Simulation summary

According to r²SCAN, Zr₃TiO₈ [P4̄3m] has a calculated band gap of 3.89 eV.
According to r²SCAN-L, NiAuCuIn [P4₂22] (remark: doubtful: it includes the strain energy of another functional's geometry) has an energy of formation of -0.05 eV/atom.
At the LDA level, WB₂ [R3̄m] shows a density of states within about 0.2 eV of the Fermi level of 0.294 states/eV per atom.
According to r²SCAN+D3(BJ), C₄H₅N₃Se [P1̄] (pressure: 3 GPa) has a longest distance from N to its first shell of neighbours of 1.317 Å and a change in volume of -14.02 %.
According to HSE06+D3(BJ), C₁₀H₆F₆N₂O₂ [P1̄] has a calculated band gap of 4.03 eV.
According to r²SCAN, Sc₄GeTe₃ [Cmmm] (ordered Immm structure with 42% unlike-atom pairs) has an energy of formation of -1.28 eV/atom.
At the PBEsol level, BiNbO₄ [I4₁/a] (remark: doubtful: the cell is unstable against strain in DFT) shows an elastic constant C11 of 195.2 GPa, an elastic constant C12 of 138.7 GPa, an elastic constant C13 of 72.43 GPa, an elastic constant C33 of 163.3 GPa and an elastic constant C44 of 25.65 GPa.
At the r²SCAN level, Ti₃VWN₅ [R3m] shows a volume of 9.5 Å³/atom.
At the LDA level, VRe [Imma] shows an energy of formation of -0.34 eV/atom.
At the r²SCAN level, C14 TaCo₂ [P6₃/mmc] (biaxially strained by +0.5% in the (0001) plane) shows a calculated band gap of 0.00 eV.
At the MACE-MPA-0 (machine-learned potential) level, La₂AlO₂ [I4/mmm] (remark: without LO-TO splitting) shows a top optical phonon of 409 cm-1.
At the PBEsol level, HfCdGa₂ [P4/mmm] shows a volume of 17.6 Å³/atom.
At the LDA level, Sr3V2O8 [R-3m] (+2% biaxial strain in the (10-10) plane, other dimensions held) (remark: doubtful) shows a mean electron mass of 1.80 m_e.
According to PBEsol+SOC, NpNi₂Ge₂ [P4/mmm] has a largest spin moment on one atom of 3.133 μB and a largest orbital moment on one atom, in size of 3.249 μB.
At the PBEsol+DMFT level, Co2Al2Ge [P-3m1] shows a calculated band gap of 0.00 eV.
At the HSE12s level, SrLa₂Te₂F₄ [I4/mmm] shows a calculated band gap of 1.31 eV.
According to PBEsol, Ge2STe [Pmc21] has a volume of 23.2 Å³/atom.
At the PBEsol level, In2Ga3N5 [Cm] shows a volume of 12.9 Å³/atom.
At the AM05 level, Rb2CoF4 [I4/mmm] (no spin) (remark: doubtful: it includes the strain energy of another functional's geometry) shows an energy relative to the ferromagnetic start of 706.0 meV per Co atom.
According to LDA, CSe₂ [P4₂/mnm] (pressure: 2 GPa) has a calculated band gap of 1.14 eV.
According to PBEsol+DMFT, MgMnPd₂ [R3̄m] has a largest lasting moment of a d shell in the paramagnet of 3.859 μB and a largest instantaneous moment of a d shell of 3.934 μB.
At the r²SCAN level, Hg2BiSbO6 [R-3] shows an energy of formation of -1.05 eV/atom.
At the PET-OMat-S (machine-learned potential) level, WTeO₆ [P6/mmm] ((112̄0) plane strained biaxially by +2.4%, remaining dimensions unchanged) shows an energy relative to the unstrained cell of 20.51 meV/atom and a mean in-plane stress, positive in tension of 8.414 GPa.
At the HSE06+D3(BJ) level, Ti₃Se₄Te₂ [P6̄m2] (fixed Mo₃Se₄Te₂ cell) shows a density of states within about 0.2 eV of the Fermi level of 0.261 states/eV per atom.
According to rev-vdW-DF2, WSSe [P6̄m2] (ordered P6̄m2 structure with 0% unlike-atom pairs) has an energy relative to the P3m1 order of 2.108 meV/atom.
At the r²SCAN level, Al₃SiCP₂N [Pm] shows a volume of 14.6 Å³/atom.
According to PET-OMat-S (machine-learned potential), Sr₂AgSn [P2₁/m] (remark: without LO-TO splitting) has a top optical phonon of 124 cm-1.
According to r²SCAN+D3(BJ), CuSn₃O₄ [I4mm] (remark: not the ground state) has a density of 5.979 g/cm³, a mean distance to the nearest neighbour of 2.040 Å, a lattice constant a of 5.349 Å, a lattice constant c of 9.389 Å and a mean distance from the Cu site to its 4 nearest neighbours of 1.936 Å.
At the r²SCAN level, TiAlO₃ [Pnma] (biaxially strained by +4.5% in the (001) plane) shows a longest distance from Ti to its first shell of neighbours of 2.259 Å and a strain normal to the (001) plane of -2.585 %.
At the rev-vdW-DF2 level, POFCl₂ [P2₁/c] shows a volume of 21.0 Å³/atom.
When unstrained LuIn3 (AuCu3 type, Pm-3m) is measured, the band gap is 0 eV (a metal, no gap). At the PBEsol level, LuIn₃ [Pm3̄m] (fixed NpIn₃ cell) shows a calculated band gap of 0.00 eV.
According to PBEsol, Cu₂InSn [Pmc2₁] has a lowest optical phonon at the zone centre (negative if imaginary) of 58.32 cm⁻¹.